* tetragonal Ru₂Si₂Y (space group #139), single-crystalline, (001) top surface, in-plane current with I ⟂ [100], specularity parameter p = 0 at all surfaces: r2SCAN + a Boltzmann size-effect model (remark: not checked against measurements; its bulk resistivity comes from a calculation that missed its lab check) resistivity at 295 K for a film thickness of 5 nm 33.9 uOhm cm, resistivity at 295 K for a film thickness of 10 nm 26.5 uOhm cm, resistivity at 295 K for a film thickness of 20 nm 22.4 uOhm cm
* gaseous Co(iPr-fmd)2, iPr-fmd: N,N'-diisopropylformamidinato: ωB97M-V//PBE0-D3(BJ) energy of the doublet relative to the quartet 43.5 kJ/mol
* Σ43 (761)[-111] symmetric tilt grain boundary in fcc Cu: r2SCAN meta-GGA minimum Cu–Cu separation 2.26 angstrom
* the aqueous cleavage of the Sn-O bond of Sn(OH)3-OSn(OH)3 (a cluster model of SnO2) by F⁻, 6 further explicit waters, etchant at 1 mol/L, a path on which the metal first binds the new group: B3LYP-D4/C-PCM (remark: this method missed its lab check; rough, as its top isn't a saddle; a lower path may exist; the metal has fewer neighbors than in many solids, so may react far more easily than its film; the metal may hold too few waters; ωB97M-V's barriers on metals are below measured ones; forms with a further bridge, which can be much lower, were left out) rise in G at 25 °C evaluated between the same two points as the ωB97M-V barrier 70.5 kJ/mol
* hydrogen interstitial (H_i) in amorphous In-Ga oxide with In:Ga = 1:1, 180-atom supercell, sample 8: r2SCAN + transition-state theory (remark: a learned potential made the glass; the activation energy is too high, to judge by measurements) log10 D (cm²/s) at 100 °C, q = +1 -20.5, log10 D (cm²/s) at 200 °C, q = +1 -16.3, log10 D (cm²/s) at 300 °C, q = +1 -13.6, log10 D (cm²/s) at 400 °C, q = +1 -11.7
* OH-terminated amorphous InGaZnO₄ (6.9 OH nm⁻²), C atom (bonded to H, N and C; one of 2 alike) of intact adsorbed pyridine, adsorbate coverage of 0.86 per nm²: HSE06 ΔSCF on r2SCAN+rVV10 geometries (remark: not checked against measurements; one small patch, and a learned potential made the glass; the surface is metastable, as it has a lower form; a bond of the surface opens) core-level C 1s binding-energy shift (relative to C bonded to H, N and C in gaseous pyridine) -0.29 eV
* dissociative attachment process e + SiCl₂I → I + SiCl₂⁻ in the gas phase: CCSD(T)//ωB97X-D3(BJ) (remark: not checked against measurements) thermodynamic threshold (T = 0 K) 0.14 eV
* H–Zr pair (neutral atoms, isolated), lowest state identified, spin-unrestricted SCF: scalar-relativistic PBE0 (remark: unlike r2SCAN's) 2M_S at R = 0.4 Å 3, 2M_S at R = 1.2 Å 1, 2M_S at R = 1.3 Å 1
* Hf₀.₅Zr₀.₅O₂ with the monoclinic P21/c structure and dual cation substitution by Ge (6.25%) and Ti (6.25%), stress-free, Hf₁₄Zr₁₄Ge₂Ti₂O₆₄ SQS supercell, one configuration: HSE06 hybrid DFT εr^S (static, mean) 20.5, lowest principal static dielectric constant at constant strain 17.1, middle eigenvalue of the static dielectric tensor at fixed strain 21.6, largest eigenvalue of the static dielectric tensor at fixed strain 23.0
* dissociative attachment process e + WF₄Cl → F⁻ + WF₃Cl in the gas phase: ωB97M-V//ωB97X-D3(BJ) (remark: not checked against measurements; a ground state's spin is unsure) thermodynamic threshold (T = 0 K) 1.45 eV
* CH₃NH* → CH₃N* + H* on Ir(111): harmonic transition-state theory on rev-vdW-DF2 (remark: this method missed its lab check on barriers) 200 °C forward rate constant, log10(k/s⁻¹) 5.1, 300 °C forward rate constant, log10(k/s⁻¹) 6.6, 400 °C forward rate constant, log10(k/s⁻¹) 7.6, base-10 logarithm of the per-site reverse rate constant in s⁻¹ at 300 °C and unit coverages 1.3
* pristine monoclinic HfO₂(1̄11), F atom (in F5W; bonded to W, and to Hf of the surface; one of 2 alike) of reacted WF6 (split into F5W (on Hf and O) and F (on Hf)), adsorbate coverage of 0.76 per nm²: PBEsol ΔSCF on r2SCAN+rVV10 geometries (remark: not checked against measurements; other products may be lower) ΔBE(F 1s) vs. F bonded to W in WF₆(g) -3.70 eV
* densified amorphous SiO2, one CO2 molecule: PBE0-D3(BJ) on r2SCAN+rVV10 geometries (remark: not checked against measurements; the glass is a bond-switching model) dissolution energy at the most favourable site (referenced to the free gas, negative for binding, 5-cell median) -0.08 eV
* silicon-I, aluminum–aluminum defect pair (Al(Si)–Al(Si)), lowest formation energy configuration for each q: r2SCAN meta-GGA (remark: the pair may not be bound; one charge would lose its carrier to a band) transition level ε(-/2-) measured from the VBM 0.83 eV, ∂(ε(-1/-2) − E_VBM)/∂P -2 meV/GPa, pressure coefficient of the depth of the (-1/-2) charge transition level below the conduction band edge -15 meV/GPa
* tetragonal C₃La₂Ni₅ (space group #127), r2SCAN-optimized geometry: HSE06 + Boltzmann transport with a constant mean free path (remark: the same calculation in r2SCAN missed its lab check) nH(295 K) from the magnitude of the mean Hall coefficient 0.345 ×10²² cm⁻³, 295 K Hall mobility per nm of MFP 2.43 cm2/V·s
* β-Ga2O3 (C2/m) with I on 2.78% of the O sites (1.6×10²¹ cm⁻³), periodic array of neutral dopants, site beside 3 Ga (1 of them tetrahedral), at the undoped r2SCAN lattice, no spin-orbit coupling: LAK on r2SCAN geometries (remark: not checked against measurements; forms that distort the whole host were lower; the valence band edge is ill-defined) theoretical mean energy of the I p level in the gap (above the valence band edge) 0.52 eV, theoretical bottom of the I p level in the gap (above the valence band edge) 0.14 eV, theoretical top of the I p level in the gap (above the valence band edge) 0.81 eV, electron filling of the iodine p level in the bandgap 100 %, share on I of the I p level in the gap 37 %
* amorphous Al₂O₃ surface with an OH density of 7.2 nm⁻², reaction OH* + benzotriazole → C6H4N3* + H2O, lateral cell area: 1.11 nm²: r2SCAN+rVV10 (remark: not checked against measurements; one patch of a glass that a learned potential made; other bonds change too; the slab has a lower form) reaction energy from the separated reactants to the adsorbed products -1.11 eV, reaction energy to the fully separated products, referenced to the separated reactants -0.28 eV, energy cost of desorbing the volatile by-product 0.83 eV
* the gas-phase dissociation SiH3(hfac) → SiH3 + hfac, hfac: hexafluoroacetylacetonato: PBE0-D3(BJ)//ωB97X-D3(BJ) (remark: not checked against measurements) D_0 3.94 eV
* gaseous Ta(O)Me, name: methyloxotantalum: PBE0-D3(BJ)//ωB97X-D3(BJ) (remark: not checked against measurements; lacks the spin-orbit correction) vertical photodetachment energy of the anion 1.20 eV
* β-Si₃N₄(0001) surface bearing 6.0 NH₂ and 6.0 NH per nm², with adsorbed NF₃, molecular adsorption, coverage 0.67 nm⁻²: r2SCAN+rVV10 shortest nonbonded N···N distance between adsorbate and surface 3.06 angstrom, largest Δr(F–N) upon adsorption 0.008 angstrom
* dissociative attachment process e + CFClI₂ → Cl⁻ + CFI₂ in the gas phase: r2SCAN-D4//ωB97X-D3(BJ) (remark: not checked against measurements) thermodynamic threshold (T = 0 K) -0.63 eV
* amorphous Ta₂O₅ surface with an OH density of 4.7 nm⁻², reaction HfCl4 → HfCl3* + Cl*, lateral cell area: 1.27 nm²: optB88-vdW//r2SCAN+rVV10 (remark: r2SCAN+rVV10 missed its lab check on barriers; an unconfirmed saddle; one patch of a glass that a learned potential made; the slab has a lower form) ΔE‡ (from the adsorbed state) 0.76 eV, transition-state energy relative to the separated reactants -1.33 eV
* Ta(NH₂)Br₄* → Ta(HBr)(NH)Br₃* on the N-terminated ε-TaN(101̄1) surface: harmonic transition-state theory on r2SCAN+rVV10//rev-vdW-DF2 (remark: the same calculation in rev-vdW-DF2 missed its lab check on barriers; only an estimate, as no saddle converged; a reactant or product has no intact minimum) log10 of the reverse rate constant in s⁻¹ at 300 °C 8.8
* tetragonal MoSi₂ (molybdenum disilicide) (space group #139), C11b-type structure, tensile axis [101], uniaxial stress state: r2SCAN meta-GGA interatomic distance of the most elongated Mo-Si neighbor pair at 0% strain in tension 2.621 angstrom, interatomic distance of the most elongated Mo-Si neighbor pair at 1% strain in tension 2.645 angstrom, interatomic distance of the most elongated Mo-Si neighbor pair at 2.5% strain in tension 2.680 angstrom, interatomic distance of the most elongated Mo-Si neighbor pair at 5% strain in tension 2.744 angstrom, interatomic distance of the most elongated Mo-Si neighbor pair at 7.5% strain in tension 2.812 angstrom, interatomic distance of the most elongated Mo-Si neighbor pair at 10% strain in tension 2.885 angstrom
* gaseous Ti(SH)3, name: tris(sulfanyl)titanium: r2SCAN-D4//ωB97X-D3(BJ) (remark: not checked against measurements) ionisation energy (vertical) 7.85 eV, adiabatic IE 7.53 eV, VEA 1.24 eV, EA_adiab 1.66 eV, vertical photodetachment energy of the anion 2.00 eV
* diamond-cubic germanium (space group #227), fluorine–silicon defect pair (Fᵢ–Si(Ge)), at the measured lattice, charge -1, atom: Ge with 1 Si at 2.41 Å, 3 Ge at 2.43 to 2.48 Å and 1 F at 2.74 Å, 2.4 Å from the defect: r2SCAN meta-GGA ground-state q_Bader(Ge) -0.08 e, Ge Bader charge variation ΔQ with respect to the perfect lattice -0.08 e
* the gas-phase reaction Mo(OMe)6 + H2O → Mo(OH)(OMe)5 + MeOH: CCSD(T)//PBE0-D3(BJ) (remark: not checked against measurements; the barrier from the reactants' complex may be much higher) single-step enthalpy of the transition state relative to separated reactants at 298 K 57.4 kJ/mol
* HfF₄(100) with an extra HfF₄ formula unit, reaction HfBr* + F* + HBr(g) → HfBr2* + HF(g) at the added Hf atom (originally bonded to 6 F), lateral cell area of 1.52 nm²: ωB97M-V//r2SCAN+rVV10 (remark: not checked against measurements) reaction energy of the ligand's uptake 0.27 eV
* gaseous WH2F3, name: trifluorodihydridotungsten: binary-encounter-Bethe (BEB) theory on Hartree-Fock orbitals with an ωB97M-V threshold (remark: not checked against measurements; Hartree-Fock's electronic state may differ from DFT's) total electron impact ionisation cross-section at 10 eV 0.0479 Å², total electron impact ionisation cross-section at 12 eV 0.153 Å², total electron impact ionisation cross-section at 15 eV 0.400 Å², total electron impact ionisation cross-section at 20 eV 1.38 Å², total electron impact ionisation cross-section at 30 eV 3.80 Å², total electron impact ionisation cross-section at 50 eV 6.18 Å²
* the gas-phase silylation Al(CH3)3 + Si2H6 → Al(SiH3)(CH3)2 + SiH3CH3: CCSD(T)//ωB97X-D3(BJ) (remark: not checked against measurements) ΔH of reaction at 298 K -0.1 kJ/mol
* bare Ru(0001), reaction Ru(EtCp)2 → C14H17Ru* + H* (by C-H scission; Ru(EtCp)2 = bis(ethylcyclopentadienyl)ruthenium) at a full inhibitor layer of CF3COOH (bound by CF3COOH → C2O2F3* + ½ H2; 6.3 per nm²), less one molecule per cell,, 1.57 nm² cell, gas at 10 Pa: transition-state theory on optB88-vdW//r2SCAN+rVV10 (remark: not checked against measurements; assumes that the H is carried off; the inhibitors move aside, over an unknown barrier; with estimated vibrations) log10 of the site-normalized net reaction rate in s⁻¹ at 150 °C, with competing channels neglected -11.1, log10 of the site-normalized net reaction rate in s⁻¹ at 250 °C, with competing channels neglected -9.3, log10 of the site-normalized net reaction rate in s⁻¹ at 350 °C, with competing channels neglected -8.0
* zinc-blende GaAs (space group F-43m), interstitial Ru, in its lowest form at each charge: r2SCAN meta-GGA diagonal component of the isotropic elastic dipole tensor, P11 = P22 = P33 (charge state 0, positive for lattice expansion) 4.4 eV